DFT results

Within r²SCAN+SOC, a vanadium-on-tantalum substitution in Ta2ZrHfGe2 (#107) (1 in 10) (remark: doubtful: it includes the strain energy of another functional's geometry) is found to have a substitution energy of -0.2 eV. Ag8Si3GeS12 (#1) was studied in r2SCAN, where its E_form equals -0.4 eV per atom. Neutral hydrogen in an interstitial position in Sn3AlIr4La2 (#115) (30-atom cell) was studied in r2SCAN, where its largest displacement of a host atom equals 0.118 Å. Within r2SCAN, Cu5Pt2Ge (#55) is found to have a D(E) averaged from about 0.4 eV below to about 0.4 eV above EF of 0.327 states/eV per atom. The (11-20) surface of YScPd4Sn2 (R-3m) (6.9 Å film) was studied in LDA, where its D(E) averaged from about 0.2 eV below to about 0.2 eV above EF equals 0.453 states/eV per atom. Within r²SCAN+rVV10+SOC, a (1 0 1)-oriented surface of InAu2Hf2 (#136) (10.2 Å film) is found to have a D(E) averaged from about 0.2 eV below to about 0.2 eV above EF of 0.544 states/eV per atom. Al substituting for Pb (6-fold site) in PbS (P21/m) (1 in 16) was studied in HSE06 (remark: doubtful: it includes the strain energy of another functional's geometry), where its substitution energy equals -0.5 eV. Ca3In3Sn2 (Cmcm) was studied in r²SCAN+D3(BJ), where its D(E) averaged from about 0.4 eV below to about 0.4 eV above EF equals 0.469 states/eV per atom. Within r2SCAN, a vanadium-on-germanium substitution in alpha-PbO2-type germanium oxide (1 in 8) is found to have a substitution energy of -2.3 eV. A silver-on-platinum substitution in PdPt2Si4 (#166) (1 in 8) was studied in N12 (remark: doubtful: it includes the strain energy of another functional's geometry), where its substitution energy equals 2.8 eV. Within optPBE-vdW, B1 hafnium(IV) carbide is found to have a D(E) averaged from about 0.4 eV below to about 0.4 eV above EF of 0.139 states/eV per atom. Within r2SCAN, an indium-on-palladium substitution (4-fold site) in Al4AgPd3Y2 (#21) (1 in 9) is found to have a substitution energy of 0.8 eV. Within PBEsol, Cu4Au5 (#139) is found to have a cell volume per atom of 15 Å³/atom. Within r2SCAN, a zinc-on-magnesium substitution (site 1 of 2) in AuPt12Mg3 (#123) (1 in 6) is found to have a substitution energy of 1.0 eV. A neutral selenium vacancy defect (site 1 of 3) in a sheet of ZrHfSSe3 (48-atom cell) was studied in r2SCAN (remark: doubtful: the moment doesn't fit the electron count, so bands are partly filled on this k-mesh), where its net magnetic moment of the simulation cell (spin only) equals 1.016 Bohr magnetons and its maximum local spin moment equals 0.069 Bohr magnetons. A sulfur-on-nitrogen substitution in Ga5NPAs3 (#44) (1 in 5) was studied in HSE06 (remark: doubtful: it includes the strain energy of another functional's geometry), where its substitution energy equals -2.2 eV. A palladium-on-copper substitution in Al8Cu3Ru (#221) (1 in 6) was studied in rev-vdW-DF2, where its D(E) averaged from about 0.4 eV below to about 0.4 eV above EF equals 0.418 states/eV per atom. Ni2Fe2Mn (#123) was studied in HSE06, where its D(E) averaged from about 0.2 eV below to about 0.2 eV above EF equals 0.397 states/eV per atom, its spin polarization around the Fermi energy equals -46.76 % and its maximum local spin moment equals 3.926 Bohr magnetons. Neutral nickel on the platinum site (next to 2 Fe, 6 Ni and 4 Pt) in Ni2Pt3Fe (#65) (36-atom cell, from the pure elements) was studied in r2SCAN, where its defect formation energy equals 0.4 eV. Within MACE-MPA-0 (machine-learned potential), a (0 1 0)-oriented surface of HgCd4SeTe4 (#8) (4.5 Å film) is found to have a surface formation energy of 0.1 J m-2. Within WC, a (0 1 0)-oriented surface of Cu3Co (#12) (6.1 Å film) (remark: doubtful: it includes the strain energy of another functional's geometry) is found to have a surface formation energy of 2.5 J m-2. A film, in (10-10) orientation, of Ga3MnCa3Ge2 (about 12 Å thick (on the ordered crystal's own axes), with Y for the outermost Ca) was studied in r2SCAN, where its D(E) averaged from about 0.2 eV below to about 0.2 eV above EF equals 0.336 states/eV per atom, its spin polarization around the Fermi energy equals -28.30 % and its maximum local spin moment equals 3.863 Bohr magnetons. An ultrathin sheet of diarsenic trioxide was studied in BLYP, where its calculated maximum bandgap in the neighbourhood of the Fermi energy equals 3.866 eV and its calculated highest occupied to lowest unoccupied eigenvalue gap equals 3.866 eV. Within MACE-MPA-0+D3(BJ) (machine-learned potential), an antimony-on-sulfur substitution (site 2 of 2) in HgCdS2 (#26) (1 in 16) is found to have a substitution energy of 1.7 eV.